First-principles data

[PBE+D3(BJ)] Al5P2As3 (R3m): mean electron effective mass = 0.35 electron masses
[DFT-PBEsol] cubic PtMg2 (Fm-3m, #225): bulk modulus = 75 GPa
[DFT-PBEsol] bcc Fe (Im-3m): net magnetic moment = 2.1 μB per atom [experimental value: saturation moment per atom 2.22 μB (ground state)]
[SevenNet-l3i5 (machine-learned potential)] tetragonal NiCoAl2 (P4/mmm, #123): formation energy = -0.7 eV per atom
[DFT-PBEsol] orthorhombic Ni2GeSi (Pmc21, #26): volume = 12 Å³ per atom
[DFT (LDA)] tetragonal Al5GaN6 (P4/mmm, #123): formation energy = -1.4 eV per atom
[PBE+D3(BJ)] trigonal WMo3S7Se (P3m1, #156), +2% equibiaxial strain in (0001), other strain components zero: energy relative to the unstrained cell = 11.95 meV/atom, mean in-plane stress, positive in tension = 5.218 GPa
[DFT-PBEsol] rhombohedral LiInPI (R3m, #160): theoretical smallest direct gap = 1.007 eV